Simulation summary

[DFT (PBEsol)] Ag5Cu4 in P31m, Cd substituting for Ag (next to 8 Ag and 4 Cu), 6.67% Cd (remark: doubtful): near-Fermi-level density of states (DOS, window half-width ≈ 0.4 eV) = 0.317 states/eV per atom